Calculated properties

An O atom (neighbours Ga at 1.87 Å (which has 5 O), In at 2.13 Å (5 O), In at 2.16 Å (6 O), In at 2.51 Å (6 O)) in a-InGaZnO (In:Ga:Zn = 3:1:1) (undefected host, quenched structure no. 2, broadening width 1 eV, energies corrected to reproduce the experimental peak in ZnO) was studied in LAK with a full core hole on r²SCAN geometries (remark: such values missed their lab check; a learned potential made the glass), where its leading-edge position of the O K-edge XAS at σ_abs = 0.25 Mb equals 532.17 eV, its O K-edge absorption centroid position in the 528–548 eV window equals 538.31 eV, its position of the 1st of 3 absorption peaks at the O K edge equals 533.8 eV, its E_peak (O K-edge XAS, 2nd of 3 peaks) equals 538.4 eV and its O K-edge XAS peak energy E_peak (3rd of 3) equals 546.2 eV. Arsenic vacancies in c-BAs (+1 charge state, 1 × 10²⁰ defects per cm³, at 300 K within the relaxation time approximation, excluding scattering by free carriers) was studied in HSE06 (partly with r²SCAN force constants) + T-matrix and Boltzmann transport (remark: the same calculation in r2SCAN missed its lab check on dopants that give free carriers; from a small supercell, whose images affect the defect strongly; a lower structure may have been missed; this charge state may not be the stable one), where its frequency up to which the spectral thermal conductivity integrates to 50% of κ_lat equals 1.7 THz and its phonon mean free path Λ corresponding to a normalized cumulative thermal conductivity of 50% equals 850 nm. Within detailed balance with unit sticking on rev-vdW-DF2, Al(N(CH3)2)(C2H5)2 adsorbed on Al-terminated Al3Ti(110) (remark: this method missed its lab check on binding energies; some starts fell apart, so it may be short-lived) is found to have a log10(k_d/s⁻¹) for desorption at 200 °C of 0.2, a log10(k_d/s⁻¹) for desorption at 300 °C of 3.5 and a log10(k_d/s⁻¹) for desorption at 400 °C of 5.8. Within r²SCAN, polar orthorhombic (Pca21) HfO2 with Gd on 3.12% of the cation sites and F on 1.56% of the anion sites (no applied stress, one quasirandom Hf31GdO63F supercell, single-domain homogeneous reversal by way of the T phase (P4_2/nmc)) (remark: the same calculation in r2SCAN+rVV10 missed its lab check; real films switch at far lower fields) is found to have an intrinsic coercive field for forward switching, from the steepest slope of the energy path of 18.3 MV/cm and an intrinsic coercive field for backward switching, from the steepest slope of the energy path of 17.9 MV/cm. A vacancy of O next to a vacancy of O in hexagonal La2O3 (P-3m1) (charge +1, spin 1/2, on the O site with 6 La at a mean 2.73 Å and the O site with 4 La at a mean 2.39 Å, about Cs symmetry) was studied in HSE, where its spin population summed over all La atoms equals 0.74 electrons and its spin population summed over all O atoms equals 0.26 electrons. A calcium-for-aluminum substitution in zinc-blende AlAs was studied in DD-RSH-CAM, where its d_min(Ca–As), q = +1 equals 2.83 Å, its Δr(Ca) from the lattice site, q = +1 equals 1.05 Å, its d_min(Ca–As), q = 0 equals 2.73 Å, its Δr(Ca) from the lattice site, q = 0 equals 0.63 Å, its d_min(Ca–As), q = -1 equals 2.68 Å and its Δr(Ca) from the lattice site, q = -1 equals 0.14 Å. an O vacancy near the interface between monoclinic HfO2(001) and amorphous SiO2, HfO2 on top (0.2 Å into the monoclinic HfO2 from interface 1, at a site bonded to 2 Hf + 1 Si) was studied in TASK (remark: one site in one model; shallow levels aren't counted; the defect moves or rebonds away from this site), where its q_stable at E_F = E_VBM of monoclinic HfO2 equals 2 e and its stable charge with the Fermi level at the CBM of monoclinic HfO2 equals -1 e. The nearest metal to an H on metal at interstitial H (charge -1) in amorphous InGaZnO4 (cooled at 270 K/ps) was studied in LAK ΔSCF on r²SCAN geometries (remark: not checked against measurements; a learned potential made the glass; without the cell's charged background, about 0.2 eV higher per unit of positive charge; some sites aren't minima in HSE06; some sites include a lasting rearrangement of the glass; most sites probably have a lower form), where its average Zn 2p binding energy shift for 14 sites occupied by Zn, with respect to the Zn average in the defect-free film equals 0.01 eV, its lowest Zn 2p binding energy shift among 14 Zn sites with respect to the Zn average in the defect-free film equals -0.77 eV, its Zn 2p chemical shift with respect to the average Zn 2p binding energy in the defect-free film, highest of 14 sites where that atom is zinc equals 0.57 eV, its mean core-level binding-energy shift ΔE_B of Zn 2p (9 sites bonded to 3 O and 1 H, zero at the Zn average of the defect-free film) equals -0.08 eV and its mean core-level binding-energy shift ΔE_B of Zn 2p (4 sites bonded to 4 O and 1 H, zero at the Zn average of the defect-free film) equals 0.14 eV. The band of the symmetric C-H stretch of CH3 bonded to Si (one mode per cell) at the reacting site after the step SiH3CH3(g) → SiH2CH3* + H* (at neighbouring atoms of two dimers in one row (bare Ge and bare Ge)) on Si(001)-2×1 surface without adsorbates (2.4 nm² surface cell) was studied in GGA-PBEsol (remark: not checked against measurements; the product may have lower forms), where its surface-normal component of the infrared intensity per cell equals 0.0 km/mol. Within PBE0-D3(BJ)/SMD//B3LYP-D4 with 12 explicit outer waters, the aqueous half-reaction [VOCl(OH)(H2O)3]⁺ + H⁺ + e⁻ ⇌ [VOCl(H2O)4]⁺ (remark: the method's mean absolute error on like measurements is 0.19 V) is found to have a standard half-cell reduction potential versus SHE of 1.40 V. Within rev-vdW-DF2//r²SCAN+rVV10, the reaction MoF6 → MoF5* + F* (opening one of the surface's Si-N bonds) on a-Si2N2O with mixed termination (1.7 NH2 + 3.4 OH + 3.4 NH per nm²) (surface cell area 1.18 nm²) (remark: r2SCAN+rVV10 missed its lab check on barriers; a higher saddle may lie on the way; includes a surface proton's move; its edge-sharing tetrahedra may be unusually reactive; one patch of a glass that a learned potential made; the slab has a lower form) is found to have an activation energy from the adsorbed state of 1.50 eV. A Zn atom (bonded to 5 O; 3.68 Å from the defect) at interstitial H (charge -1; as a hydroxyl; nearest metals In at 2.4 Å, Zn at 2.5 Å, Zn at 2.6 Å, Zn at 2.8 Å and Zn at 2.9 Å) in amorphous ternary oxide containing indium and zinc in a mole ratio of 1 to 3 was studied in r²SCAN (remark: not checked against measurements; a learned potential made the glass; it may ionize in a larger cell; metals trap two of the electrons, and in HSE06 such forms are almost never as stable as charge +1; includes a lasting rearrangement of the glass; without the cell's charged background, about 0.2 eV higher per unit of positive charge; with the core hole its sign may differ), where its initial-state Zn 1s core-level binding energy shift relative to the Zn average in the defect-free film equals -0.02 eV and its initial-state contribution to the Zn 1s binding energy shift, referenced to the same atom with no defect present equals 0.06 eV.